Relaxed structures from a DFT study of the reaction Ni(CO)4 → Ni(CO)3* + CO (neutral ligand's displacement) on hydroxylated monoclinic HfO2(-111), with 2.3 terminal OH and 2.3 bridging OH per nm²

They can include metastable forms and reference structures, such as a clean host or a free molecule. Learned potentials proposed many of the starting structures, and made any amorphous part.

A slab (C3H12Hf36NiO81, net moment 2 μB), relaxed in r2SCAN+rVV10 with the first 45 atoms held:
133
Lattice="11.8704 0 0 -4.9449 11.0328 0 0 0 30" pbc="T T F"
H 5.751 0.775 6.004
H 0.148 4.439 6
H 6.411 8.122 6.001
O 6.536 0.742 6.556
O 0.933 4.409 6.553
O 7.196 8.091 6.554
H 7.313 2.317 6.789
H 1.708 5.995 6.787
H -3.897 9.674 6.787
O 7.827 3.063 7.194
O 2.221 6.74 7.193
O -3.384 10.418 7.194
O 10.59 0.437 7.717
O 4.985 4.115 7.717
O -0.62 7.793 7.717
O 4.18 0.523 7.891
O -1.425 4.201 7.891
O 4.84 7.878 7.891
O 1.743 1.992 8.309
Hf 9.5 2.307 8.263
O 8.008 5.67 8.308
Hf 3.895 5.984 8.263
O 2.403 9.348 8.307
Hf -1.71 9.662 8.263
Hf 6.26 0.164 8.485
O 8.253 0.694 8.528
Hf 3.756 2.563 8.468
Hf 0.655 3.841 8.484
O 2.648 4.372 8.528
Hf -1.849 6.241 8.467
Hf 6.92 7.519 8.484
O -2.957 8.05 8.527
Hf 4.416 9.918 8.467
Hf 0.508 0.409 8.787
Hf 6.774 4.087 8.787
Hf 1.168 7.764 8.787
O 5.817 2.115 9.188
O 0.213 5.793 9.187
O 6.478 9.47 9.187
O -0.555 2.245 9.378
O 5.71 5.923 9.378
O 0.105 9.6 9.378
O 8.502 3.201 9.729
O 2.897 6.879 9.728
O -2.708 10.556 9.728
O 3.695 2.756 10.435
O -1.908 6.443 10.433
O 4.361 10.121 10.435
O 6.611 0.147 10.789
O 1.006 3.825 10.784
O 7.275 7.507 10.791
O 0.204 0.298 10.935
O 6.469 3.974 10.937
O 0.865 7.656 10.941
Hf 5.492 1.975 11.295
Hf -0.115 5.654 11.294
Hf 6.153 9.335 11.298
Hf -0.275 2.275 11.536
Hf 5.998 5.954 11.545
O 4.228 0.412 11.632
O -1.382 4.088 11.62
O 4.888 7.768 11.619
Hf 0.393 9.632 11.572
O 9.62 1.679 11.671
O 4.02 5.359 11.668
Hf 2.907 7.175 11.75
O -1.584 9.037 11.683
Hf 8.507 3.491 11.753
Hf -2.691 10.849 11.753
Hf 8.357 0.115 11.986
Hf 2.757 3.8 11.977
Hf -2.849 7.472 11.987
O 1.758 1.792 12.349
O 2.439 9.151 12.349
O 8.035 5.465 12.35
O 7.228 1.947 12.512
O 1.632 5.629 12.498
O -3.963 9.318 12.508
O 4.56 3.017 12.842
O -1.059 6.676 12.84
O 5.21 10.364 12.846
O -0.297 2.516 13.577
O 5.981 6.199 13.576
O 0.385 9.862 13.606
O 8.795 3.515 13.924
O 3.201 7.196 13.915
O -2.392 10.921 13.963
O 2.425 3.657 14.065
O -3.203 7.317 14.075
O 3.083 11.013 14.084
Hf 1.427 1.688 14.482
Hf 7.739 5.361 14.507
Hf 2.128 9.022 14.507
O -0.008 5.042 14.725
O 6.265 8.746 14.727
O 5.559 1.401 14.796
Hf 7.576 1.913 14.814
Hf 4.51 3.261 14.801
Hf 1.981 5.598 14.797
Hf -1.111 6.871 14.802
Hf -3.607 9.277 14.803
Hf 5.152 10.562 14.809
O 0.237 0.096 14.996
Hf -1.276 3.463 15.045
O 6.51 3.775 15.007
Hf 5.011 7.156 15.032
O 0.907 7.425 15.01
Hf -0.603 10.796 15.12
O -1.542 8.862 15.318
O 9.656 1.564 15.411
O 4.057 5.257 15.402
O 3.227 1.746 15.611
O -2.342 5.326 15.574
O 3.936 9.012 15.565
O 0.415 2.708 16.099
O 6.685 6.394 16.095
O 1.143 10.038 16.092
H 0.929 3.476 16.479
H 7.201 7.132 16.508
H 1.639 10.78 16.523
O 7.312 1.331 16.744
O 1.702 4.962 16.716
O -3.885 8.72 16.727
H 8.098 1.311 17.296
H 2.488 4.912 17.267
H -3.121 8.707 17.312
Ni 3.525 1.785 17.515
C -1.234 10.843 17.581
C 4.885 2.908 17.941
O 5.706 3.519 18.447
O -1.322 9.982 18.365
C 2.639 1.882 19.088
O 2.185 1.754 20.126

A slab (C3H12Hf36NiO81), relaxed in r2SCAN+rVV10 with the first 45 atoms held:
133
Lattice="11.8704 0 0 -4.9449 11.0328 0 0 0 30" pbc="T T F"
H 5.751 0.775 6.004
H 0.148 4.439 6
H 6.411 8.122 6.001
O 6.536 0.742 6.556
O 0.933 4.409 6.553
O 7.196 8.091 6.554
H 7.313 2.317 6.789
H 1.708 5.995 6.787
H -3.897 9.674 6.787
O 7.827 3.063 7.194
O 2.221 6.74 7.193
O -3.384 10.418 7.194
O 10.59 0.437 7.717
O 4.985 4.115 7.717
O -0.62 7.793 7.717
O 4.18 0.523 7.891
O -1.425 4.201 7.891
O 4.84 7.878 7.891
O 1.743 1.992 8.309
Hf 9.5 2.307 8.263
O 8.008 5.67 8.308
Hf 3.895 5.984 8.263
O 2.403 9.348 8.307
Hf -1.71 9.662 8.263
Hf 6.26 0.164 8.485
O 8.253 0.694 8.528
Hf 3.756 2.563 8.468
Hf 0.655 3.841 8.484
O 2.648 4.372 8.528
Hf -1.849 6.241 8.467
Hf 6.92 7.519 8.484
O -2.957 8.05 8.527
Hf 4.416 9.918 8.467
Hf 0.508 0.409 8.787
Hf 6.774 4.087 8.787
Hf 1.168 7.764 8.787
O 5.817 2.115 9.188
O 0.213 5.793 9.187
O 6.478 9.47 9.187
O -0.555 2.245 9.378
O 5.71 5.923 9.378
O 0.105 9.6 9.378
O 8.502 3.201 9.729
O 2.897 6.879 9.728
O -2.708 10.556 9.728
O 3.7 2.769 10.434
O -1.906 6.447 10.434
O 4.36 10.121 10.436
O 6.615 0.145 10.789
O 1.01 3.826 10.785
O 7.273 7.509 10.793
O 0.206 0.297 10.941
O 6.47 3.981 10.94
O 0.863 7.654 10.937
Hf 5.493 1.979 11.295
Hf -0.112 5.654 11.294
Hf 6.147 9.333 11.298
Hf -0.266 2.278 11.546
Hf 0.391 9.631 11.545
O 4.224 0.413 11.609
O -1.38 4.091 11.609
Hf 5.995 5.959 11.563
O 4.883 7.767 11.614
O 9.63 1.678 11.681
Hf 8.512 3.494 11.749
O 4.023 5.358 11.684
O -1.59 9.037 11.676
Hf -2.697 10.854 11.748
Hf 2.908 7.17 11.755
Hf 8.363 0.118 11.989
Hf 2.756 3.796 11.985
Hf -2.849 7.472 11.985
O 8.036 5.475 12.35
O 1.774 1.794 12.351
O 2.425 9.144 12.356
O 7.239 1.954 12.496
O 1.632 5.629 12.501
O -3.978 9.309 12.522
O 4.549 3.002 12.845
O -1.057 6.681 12.846
O 5.209 10.341 12.859
O -0.266 2.555 13.572
O 5.988 6.235 13.6
O 0.365 9.887 13.576
O 8.813 3.525 13.914
O 3.208 7.19 13.934
O -2.396 10.88 13.914
O 2.427 3.658 14.082
O -3.176 7.342 14.09
O 3.074 11.022 14.073
Hf 1.476 1.688 14.506
Hf 7.746 5.349 14.493
Hf 2.124 9.036 14.501
O 5.598 1.386 14.741
O -0.004 5.069 14.74
Hf 7.597 1.924 14.805
Hf 4.499 3.209 14.809
Hf 1.991 5.6 14.811
Hf -1.105 6.883 14.809
O 6.275 8.741 14.836
Hf -3.613 9.3 14.771
Hf 5.153 10.57 14.827
O 0.247 0.103 14.962
Hf -1.254 3.467 15.038
O 6.512 3.766 14.982
O 0.901 7.449 14.999
Hf -0.594 10.828 15.043
Hf 4.992 7.139 15.098
O 9.672 1.568 15.372
O 4.071 5.226 15.397
O -1.571 8.919 15.425
O 3.905 9.039 15.52
O 3.265 1.659 15.573
O -2.334 5.339 15.568
O 0.425 2.707 16.097
O 6.745 6.339 16.092
O 1.078 10.067 16.097
H 0.938 3.449 16.512
H 1.6 10.811 16.502
H 7.258 7.015 16.565
O 7.326 1.333 16.726
O 1.707 5.023 16.733
O -3.843 8.952 16.828
H 8.099 1.309 17.298
H 2.48 5.02 17.305
H -2.983 8.899 17.254
O 4.547 7.361 17.659
C 5.34 8.164 17.93
C 10.84 0.014 18.124
Ni 6.545 9.394 18.208
O 10.293 1.002 18.328
C 7.385 9.273 19.781
O -4.058 9.191 20.835

A slab (C3H12Hf36NiO81, net moment 2 μB), relaxed in r2SCAN+rVV10 with the first 45 atoms held:
133
Lattice="11.8704 0 0 -4.9449 11.0328 0 0 0 30" pbc="T T F"
H 5.751 0.775 6.004
H 0.148 4.439 6
H 6.411 8.122 6.001
O 6.536 0.742 6.556
O 0.933 4.409 6.553
O 7.196 8.091 6.554
H 7.313 2.317 6.789
H 1.708 5.995 6.787
H -3.897 9.674 6.787
O 7.827 3.063 7.194
O 2.221 6.74 7.193
O -3.384 10.418 7.194
O 10.59 0.437 7.717
O 4.985 4.115 7.717
O -0.62 7.793 7.717
O 4.18 0.523 7.891
O -1.425 4.201 7.891
O 4.84 7.878 7.891
O 1.743 1.992 8.309
Hf 9.5 2.307 8.263
O 8.008 5.67 8.308
Hf 3.895 5.984 8.263
O 2.403 9.348 8.307
Hf -1.71 9.662 8.263
Hf 6.26 0.164 8.485
O 8.253 0.694 8.528
Hf 3.756 2.563 8.468
Hf 0.655 3.841 8.484
O 2.648 4.372 8.528
Hf -1.849 6.241 8.467
Hf 6.92 7.519 8.484
O -2.957 8.05 8.527
Hf 4.416 9.918 8.467
Hf 0.508 0.409 8.787
Hf 6.774 4.087 8.787
Hf 1.168 7.764 8.787
O 5.817 2.115 9.188
O 0.213 5.793 9.187
O 6.478 9.47 9.187
O -0.555 2.245 9.378
O 5.71 5.923 9.378
O 0.105 9.6 9.378
O 8.502 3.201 9.729
O 2.897 6.879 9.728
O -2.708 10.556 9.728
O 3.699 2.77 10.432
O -1.905 6.449 10.434
O 4.361 10.118 10.434
O 6.614 0.144 10.787
O 1.01 3.828 10.785
O 7.274 7.51 10.796
O 0.204 0.295 10.94
O 6.47 3.984 10.943
O 0.863 7.654 10.937
Hf 5.493 1.98 11.293
Hf -0.112 5.655 11.293
Hf 6.15 9.331 11.294
Hf -0.267 2.278 11.545
Hf 0.39 9.63 11.544
O 4.223 0.412 11.605
O -1.38 4.09 11.604
Hf 5.995 5.963 11.583
O 4.884 7.766 11.612
O 9.631 1.675 11.683
Hf 8.512 3.495 11.747
O 4.026 5.36 11.694
O -1.592 9.036 11.679
Hf -2.697 10.854 11.746
Hf 2.911 7.171 11.757
Hf 8.361 0.117 11.982
Hf 2.755 3.797 11.982
Hf -2.849 7.471 11.989
O 1.771 1.792 12.346
O 8.04 5.475 12.349
O 2.426 9.143 12.354
O 7.239 1.956 12.491
O 1.635 5.634 12.502
O -3.981 9.31 12.529
O 4.543 2.996 12.838
O -1.058 6.677 12.844
O 5.208 10.325 12.857
O -0.271 2.556 13.57
O 6.005 6.256 13.623
O 0.369 9.889 13.574
O 8.818 3.526 13.912
O 3.217 7.203 13.949
O -2.393 10.881 13.913
O 2.413 3.649 14.072
O -3.174 7.348 14.098
O 3.077 11.031 14.061
Hf 1.478 1.693 14.501
Hf 7.746 5.347 14.49
Hf 2.125 9.038 14.499
O 5.601 1.379 14.735
O -0.003 5.066 14.739
Hf 7.595 1.924 14.797
Hf 4.496 3.208 14.799
Hf 1.998 5.598 14.803
Hf -1.1 6.88 14.806
Hf -3.601 9.312 14.769
Hf 5.153 10.584 14.813
O 0.239 0.116 14.934
O 6.294 8.757 14.927
Hf -1.252 3.47 15.037
O 6.513 3.755 14.96
O 0.904 7.448 14.992
Hf -0.589 10.831 15.041
Hf 4.979 7.155 15.152
O 9.67 1.57 15.391
O 4.064 5.201 15.352
O -1.557 8.909 15.415
O 3.904 9.072 15.517
O 3.267 1.659 15.571
O -2.336 5.339 15.577
O 0.425 2.707 16.1
O 6.73 6.279 16.096
O 1.076 10.067 16.1
H 0.942 3.45 16.509
H 1.598 10.812 16.5
O 7.317 1.336 16.724
O 1.711 5.029 16.728
H 7.181 6.747 16.807
O -3.702 9.244 16.872
H -2.83 9.058 17.234
H 8.099 1.302 17.281
H 2.486 5.049 17.297
O 4.411 7.201 17.399
C 5.031 7.968 18.082
Ni 6.589 9.031 18.07
C 5.881 10.702 18.138
O 10.305 0.66 18.364
C 7.465 8.181 19.42
O 7.949 7.65 20.303

A slab (C3H12Hf36NiO81), relaxed in r2SCAN+rVV10 with the first 45 atoms held:
133
Lattice="11.8704 0 0 -4.9449 11.0328 0 0 0 30" pbc="T T F"
H 5.751 0.775 6.004
H 0.148 4.439 6
H 6.411 8.122 6.001
O 6.536 0.742 6.556
O 0.933 4.409 6.553
O 7.196 8.091 6.554
H 7.313 2.317 6.789
H 1.708 5.995 6.787
H -3.897 9.674 6.787
O 7.827 3.063 7.194
O 2.221 6.74 7.193
O -3.384 10.418 7.194
O 10.59 0.437 7.717
O 4.985 4.115 7.717
O -0.62 7.793 7.717
O 4.18 0.523 7.891
O -1.425 4.201 7.891
O 4.84 7.878 7.891
O 1.743 1.992 8.309
Hf 9.5 2.307 8.263
O 8.008 5.67 8.308
Hf 3.895 5.984 8.263
O 2.403 9.348 8.307
Hf -1.71 9.662 8.263
Hf 6.26 0.164 8.485
O 8.253 0.694 8.528
Hf 3.756 2.563 8.468
Hf 0.655 3.841 8.484
O 2.648 4.372 8.528
Hf -1.849 6.241 8.467
Hf 6.92 7.519 8.484
O -2.957 8.05 8.527
Hf 4.416 9.918 8.467
Hf 0.508 0.409 8.787
Hf 6.774 4.087 8.787
Hf 1.168 7.764 8.787
O 5.817 2.116 9.188
O 0.213 5.793 9.187
O 6.478 9.47 9.187
O -0.556 2.245 9.378
O 5.71 5.923 9.378
O 0.104 9.6 9.378
O 8.502 3.201 9.728
O 2.897 6.879 9.728
O -2.708 10.556 9.728
O 3.696 2.76 10.436
O -1.907 6.444 10.434
O 4.36 10.119 10.434
O 6.611 0.147 10.788
O 1.006 3.825 10.785
O 7.274 7.505 10.79
O 0.204 0.298 10.936
O 6.471 3.976 10.938
O 0.864 7.655 10.94
Hf 5.491 1.976 11.297
Hf -0.115 5.655 11.295
Hf 6.153 9.333 11.297
Hf -0.273 2.276 11.538
Hf 5.998 5.954 11.547
O 4.227 0.413 11.626
O -1.383 4.09 11.619
O 4.888 7.768 11.621
Hf 0.393 9.632 11.561
O 9.621 1.68 11.671
O 4.021 5.358 11.67
O -1.583 9.037 11.682
Hf 8.508 3.493 11.753
Hf 2.907 7.173 11.75
Hf -2.694 10.848 11.753
Hf 8.359 0.117 11.985
Hf 2.757 3.798 11.982
Hf -2.85 7.473 11.988
O 1.761 1.792 12.35
O 8.036 5.469 12.355
O 2.434 9.148 12.351
O 7.232 1.948 12.508
O 1.632 5.628 12.5
O -3.967 9.312 12.507
O 4.558 3.016 12.848
O -1.057 6.683 12.844
O 5.212 10.364 12.846
O -0.295 2.523 13.572
O 5.983 6.201 13.578
O 0.383 9.88 13.595
O 8.794 3.519 13.923
O 3.202 7.192 13.918
O -2.398 10.901 13.946
O 2.425 3.655 14.071
O -3.19 7.328 14.082
O 3.085 11.011 14.081
Hf 1.435 1.682 14.487
Hf 7.736 5.358 14.512
Hf 2.133 9.025 14.507
O -0.011 5.055 14.726
O 6.261 8.744 14.732
O 5.573 1.393 14.766
Hf 7.583 1.915 14.81
Hf 4.505 3.236 14.81
Hf 1.983 5.597 14.8
Hf -1.11 6.88 14.808
Hf -3.612 9.279 14.81
Hf 5.151 10.562 14.81
O 0.236 0.093 15.003
Hf -1.272 3.467 15.038
O 6.509 3.769 15.013
Hf 5.01 7.148 15.037
O 0.906 7.433 15.003
Hf -0.595 10.808 15.089
O 9.66 1.566 15.403
O 4.057 5.245 15.408
O -1.541 8.894 15.369
O 3.23 1.708 15.584
O -2.342 5.333 15.572
O 3.932 9.011 15.566
O 0.413 2.717 16.084
O 6.685 6.391 16.097
O 1.127 10.037 16.084
H 0.929 3.481 16.471
H 7.2 7.136 16.506
H 1.625 10.782 16.513
O 7.316 1.311 16.73
O 1.695 4.971 16.717
O -3.898 8.698 16.731
H 8.093 1.296 17.295
H 2.47 4.932 17.284
H -3.133 8.659 17.312
Ni 3.459 1.302 17.552
C -1.194 10.633 17.917
C 4.786 2.312 18.215
C 1.932 1.67 18.413
O -1.098 9.637 18.48
O 5.547 2.898 18.829
O 1.032 1.84 19.091

A slab (C3H12Hf36NiO81, net moment 2 μB), relaxed in r2SCAN+rVV10 with the first 45 atoms held:
133
Lattice="11.8704 0 0 -4.9449 11.0328 0 0 0 30" pbc="T T F"
H 5.751 0.775 6.004
H 0.148 4.439 6
H 6.411 8.122 6.001
O 6.536 0.742 6.556
O 0.933 4.409 6.553
O 7.196 8.091 6.554
H 7.313 2.317 6.789
H 1.708 5.995 6.787
H -3.897 9.674 6.787
O 7.827 3.063 7.194
O 2.221 6.74 7.193
O -3.384 10.418 7.194
O 10.59 0.437 7.717
O 4.985 4.115 7.717
O -0.62 7.793 7.717
O 4.18 0.523 7.891
O -1.425 4.201 7.891
O 4.84 7.878 7.891
O 1.743 1.992 8.309
Hf 9.5 2.307 8.263
O 8.008 5.67 8.308
Hf 3.895 5.984 8.263
O 2.403 9.348 8.307
Hf -1.71 9.662 8.263
Hf 6.26 0.164 8.485
O 8.253 0.694 8.528
Hf 3.756 2.563 8.468
Hf 0.655 3.841 8.484
O 2.648 4.372 8.528
Hf -1.849 6.241 8.467
Hf 6.92 7.519 8.484
O -2.957 8.05 8.527
Hf 4.416 9.918 8.467
Hf 0.508 0.409 8.787
Hf 6.774 4.087 8.787
Hf 1.168 7.764 8.787
O 5.817 2.116 9.188
O 0.213 5.793 9.187
O 6.478 9.47 9.187
O -0.556 2.245 9.378
O 5.71 5.923 9.378
O 0.104 9.6 9.378
O 8.502 3.201 9.728
O 2.897 6.879 9.728
O -2.708 10.556 9.728
O 3.694 2.756 10.435
O -1.908 6.443 10.433
O 4.361 10.121 10.434
O 6.611 0.147 10.789
O 1.005 3.824 10.784
O 7.275 7.507 10.791
O 0.204 0.298 10.935
O 6.47 3.974 10.937
O 0.865 7.656 10.942
Hf 5.492 1.975 11.295
Hf -0.115 5.654 11.294
Hf 6.153 9.335 11.298
Hf -0.275 2.275 11.536
Hf 5.998 5.954 11.545
O 4.228 0.412 11.632
O -1.383 4.088 11.619
O 4.888 7.768 11.619
Hf 0.393 9.632 11.572
O 9.62 1.679 11.671
O 4.02 5.359 11.668
Hf 2.907 7.175 11.749
O -1.584 9.037 11.683
Hf 8.507 3.49 11.753
Hf -2.69 10.849 11.753
Hf 8.357 0.115 11.986
Hf 2.757 3.8 11.977
Hf -2.849 7.472 11.987
O 1.757 1.792 12.349
O 2.439 9.151 12.349
O 8.035 5.465 12.35
O 7.228 1.947 12.512
O 1.632 5.629 12.498
O -3.962 9.318 12.508
O 4.56 3.017 12.842
O -1.059 6.677 12.84
O 5.21 10.364 12.845
O -0.297 2.516 13.577
O 5.98 6.199 13.575
O 0.384 9.862 13.606
O 8.794 3.515 13.924
O 3.201 7.196 13.915
O -2.391 10.921 13.964
O 2.425 3.657 14.065
O -3.203 7.317 14.074
O 3.083 11.012 14.083
Hf 1.427 1.688 14.481
Hf 7.739 5.361 14.507
Hf 2.128 9.022 14.507
O -0.008 5.042 14.725
O 6.264 8.746 14.726
O 5.559 1.401 14.797
Hf 7.576 1.913 14.813
Hf 4.51 3.261 14.801
Hf 1.981 5.598 14.797
Hf -1.111 6.871 14.802
Hf -3.607 9.277 14.803
Hf 5.152 10.562 14.809
O 0.236 0.096 14.996
Hf -1.276 3.463 15.044
O 6.509 3.775 15.007
Hf 5.011 7.156 15.032
O 0.907 7.424 15.01
Hf -0.603 10.796 15.121
O -1.543 8.861 15.319
O 9.655 1.564 15.41
O 4.056 5.257 15.402
O 3.226 1.746 15.611
O -2.342 5.326 15.574
O 3.936 9.012 15.565
O 0.415 2.708 16.099
O 6.685 6.394 16.094
O 1.144 10.038 16.092
H 0.929 3.477 16.478
H 7.201 7.133 16.508
H 1.64 10.78 16.523
O 7.313 1.329 16.743
O 1.702 4.962 16.715
O -3.887 8.72 16.727
H 8.099 1.309 17.295
H 2.489 4.905 17.265
H -3.123 8.708 17.313
Ni 3.518 1.788 17.515
C -1.235 10.84 17.58
C 4.89 2.891 17.95
O -1.329 9.986 18.369
O 5.714 3.498 18.455
C 2.619 1.911 19.077
O 2.15 1.803 20.111

A slab (C3H12Hf36NiO81), relaxed in r2SCAN+rVV10 with the first 45 atoms held:
133
Lattice="11.8704 0 0 -4.9449 11.0328 0 0 0 30" pbc="T T F"
H 5.751 0.775 6.004
H 0.148 4.439 6
H 6.411 8.122 6.001
O 6.536 0.742 6.556
O 0.933 4.409 6.553
O 7.196 8.091 6.554
H 7.313 2.317 6.789
H 1.708 5.995 6.787
H -3.897 9.674 6.787
O 7.827 3.063 7.194
O 2.221 6.74 7.193
O -3.384 10.418 7.194
O 10.59 0.437 7.717
O 4.985 4.115 7.717
O -0.62 7.793 7.717
O 4.18 0.523 7.891
O -1.425 4.201 7.891
O 4.84 7.878 7.891
O 1.743 1.992 8.309
Hf 9.5 2.307 8.263
O 8.008 5.67 8.308
Hf 3.895 5.984 8.263
O 2.403 9.348 8.307
Hf -1.71 9.662 8.263
Hf 6.26 0.164 8.485
O 8.253 0.694 8.528
Hf 3.756 2.563 8.468
Hf 0.655 3.841 8.484
O 2.648 4.372 8.528
Hf -1.849 6.241 8.467
Hf 6.92 7.519 8.484
O -2.957 8.05 8.527
Hf 4.416 9.918 8.467
Hf 0.508 0.409 8.787
Hf 6.774 4.087 8.787
Hf 1.168 7.764 8.787
O 5.817 2.115 9.188
O 0.213 5.793 9.187
O 6.478 9.47 9.187
O -0.555 2.245 9.378
O 5.71 5.923 9.378
O 0.105 9.6 9.378
O 8.502 3.201 9.729
O 2.897 6.879 9.728
O -2.708 10.556 9.728
O 3.699 2.773 10.439
O -1.904 6.44 10.431
O 4.358 10.122 10.434
O 6.611 0.149 10.789
O 1.013 3.826 10.793
O 7.273 7.504 10.784
O 0.205 0.303 10.94
O 6.47 3.977 10.941
O 0.866 7.653 10.937
Hf 5.485 1.983 11.306
Hf -0.108 5.651 11.294
Hf 6.149 9.333 11.294
Hf 5.996 5.955 11.546
Hf 0.392 9.634 11.545
O 4.223 0.413 11.615
Hf -0.267 2.282 11.559
O -1.38 4.09 11.61
O 4.883 7.768 11.612
O 9.628 1.678 11.681
Hf 8.517 3.488 11.748
O 4.025 5.36 11.689
O -1.587 9.039 11.67
Hf 2.904 7.172 11.751
Hf -2.701 10.855 11.751
Hf 8.359 0.116 11.984
Hf 2.763 3.793 12.004
Hf -2.845 7.479 11.971
O 8.04 5.467 12.344
O 1.764 1.797 12.364
O 2.427 9.148 12.353
O 7.24 1.951 12.504
O 1.635 5.628 12.512
O -3.979 9.309 12.5
O -1.046 6.687 12.836
O 5.208 10.354 12.848
O 4.542 2.991 12.867
O -0.285 2.557 13.595
O 6.008 6.243 13.579
O 0.376 9.888 13.576
O 8.82 3.529 13.929
O 3.203 7.213 13.92
O -2.411 10.865 13.906
O 2.432 3.659 14.107
O -3.18 7.348 14.057
O 3.074 11.008 14.078
Hf 1.46 1.675 14.513
Hf 7.755 5.354 14.469
Hf 2.129 9.044 14.512
O 5.595 1.394 14.76
Hf 7.593 1.925 14.792
O -0.004 5.071 14.77
Hf 1.986 5.605 14.818
Hf -1.1 6.905 14.794
O 6.26 8.734 14.757
Hf -3.619 9.278 14.783
Hf 5.152 10.564 14.811
Hf 4.483 3.197 14.857
O 6.511 3.783 14.944
O 0.243 0.082 15.007
Hf 4.988 7.148 15.026
O 0.911 7.454 15.007
Hf -0.606 10.823 15.039
Hf -1.258 3.469 15.089
O 9.669 1.544 15.371
O 4.075 5.273 15.391
O -1.556 8.927 15.411
O -2.335 5.387 15.52
O 3.244 1.624 15.554
O 3.921 9.02 15.575
O 0.432 2.7 16.108
O 6.727 6.393 16.149
O 1.077 10.072 16.098
H 7.244 7.221 16.447
H 0.949 3.44 16.522
H 1.591 10.819 16.503
O 7.325 1.354 16.723
O 1.732 4.999 16.74
O 7.959 8.607 16.706
H 8.122 1.32 17.261
H 2.516 4.943 17.292
H -3.123 8.543 17.253
O 4.831 3.27 17.402
O 9.406 3.616 17.692
C 5.63 4.057 17.689
C 8.477 4.298 17.775
Ni 6.958 5.177 17.9
C 6.907 6.392 19.218
O 6.894 7.092 20.119

A slab (C3H12Hf36NiO81, net moment 2 μB), relaxed in r2SCAN+rVV10 with the first 45 atoms held:
133
Lattice="11.8704 0 0 -4.9449 11.0328 0 0 0 30" pbc="T T F"
H 5.751 0.775 6.004
H 0.148 4.439 6
H 6.411 8.122 6.001
O 6.536 0.742 6.556
O 0.933 4.409 6.553
O 7.196 8.091 6.554
H 7.313 2.317 6.789
H 1.708 5.995 6.787
H -3.897 9.674 6.787
O 7.827 3.063 7.194
O 2.221 6.74 7.193
O -3.384 10.418 7.194
O 10.59 0.437 7.717
O 4.985 4.115 7.717
O -0.62 7.793 7.717
O 4.18 0.523 7.891
O -1.425 4.201 7.891
O 4.84 7.878 7.891
O 1.743 1.992 8.309
Hf 9.5 2.307 8.263
O 8.008 5.67 8.308
Hf 3.895 5.984 8.263
O 2.403 9.348 8.307
Hf -1.71 9.662 8.263
Hf 6.26 0.164 8.485
O 8.253 0.694 8.528
Hf 3.756 2.563 8.468
Hf 0.655 3.841 8.484
O 2.648 4.372 8.528
Hf -1.849 6.241 8.467
Hf 6.92 7.519 8.484
O -2.957 8.05 8.527
Hf 4.416 9.918 8.467
Hf 0.508 0.409 8.787
Hf 6.774 4.087 8.787
Hf 1.168 7.764 8.787
O 5.817 2.115 9.188
O 0.213 5.793 9.187
O 6.478 9.47 9.187
O -0.555 2.245 9.378
O 5.71 5.923 9.378
O 0.105 9.6 9.378
O 8.502 3.201 9.729
O 2.897 6.879 9.728
O -2.708 10.556 9.728
O 3.701 2.773 10.437
O -1.904 6.439 10.431
O 4.357 10.118 10.433
O 6.613 0.15 10.79
O 1.011 3.826 10.795
O 7.272 7.503 10.784
O 0.205 0.305 10.944
O 6.47 3.977 10.94
O 0.864 7.652 10.935
Hf 5.487 1.983 11.302
Hf -0.108 5.65 11.294
Hf 6.151 9.333 11.292
Hf 5.995 5.955 11.545
Hf 0.391 9.633 11.544
O 4.225 0.415 11.612
Hf -0.268 2.284 11.583
O -1.38 4.09 11.612
O 4.883 7.766 11.615
O 9.627 1.676 11.684
Hf 8.523 3.486 11.747
O 4.024 5.359 11.688
Hf 2.902 7.169 11.749
O -1.587 9.041 11.669
Hf -2.701 10.861 11.749
Hf 8.359 0.112 11.982
Hf 2.758 3.794 11.999
Hf -2.843 7.482 11.967
O 8.042 5.466 12.34
O 1.77 1.802 12.36
O 2.424 9.141 12.351
O 7.244 1.954 12.505
O 1.63 5.629 12.513
O -3.978 9.312 12.499
O -1.047 6.686 12.837
O 5.204 10.346 12.843
O 4.543 2.992 12.86
O -0.284 2.55 13.615
O 6.007 6.236 13.583
O 0.372 9.887 13.576
O 8.834 3.541 13.941
O 3.2 7.202 13.922
O -2.407 10.872 13.905
O -3.183 7.351 14.05
O 2.437 3.667 14.102
O 3.06 10.996 14.069
Hf 1.451 1.681 14.512
Hf 7.764 5.355 14.454
Hf 2.126 9.042 14.509
O 5.601 1.397 14.757
Hf 7.606 1.921 14.777
Hf 4.488 3.199 14.837
O -0.015 5.074 14.795
Hf 1.979 5.599 14.827
Hf -1.103 6.913 14.795
O 6.263 8.72 14.757
Hf -3.62 9.283 14.772
Hf 5.152 10.557 14.803
O 6.514 3.786 14.927
O 0.244 0.074 15.002
Hf 4.979 7.144 15.022
O 0.909 7.453 15.007
Hf -0.606 10.832 15.037
Hf -1.273 3.485 15.159
O 9.666 1.511 15.323
O 4.079 5.267 15.411
O -1.559 8.932 15.412
O -2.351 5.417 15.534
O 3.256 1.639 15.558
O 3.918 9.013 15.572
O 0.468 2.692 16.103
O 1.077 10.075 16.098
O 6.719 6.4 16.18
H 7.228 7.245 16.445
H 0.973 3.42 16.544
H 1.591 10.821 16.498
O 7.341 1.371 16.72
O 7.964 8.618 16.705
O 1.74 5.015 16.754
H 8.147 1.299 17.239
H -3.098 8.58 17.223
H 2.534 4.971 17.293
O 9.792 3.41 17.373
O 5.066 3.357 17.476
C 5.99 4.022 17.633
Ni 7.424 5.11 17.715
C 8.836 3.883 17.911
C 8.053 6.411 18.826
O 8.457 7.138 19.603
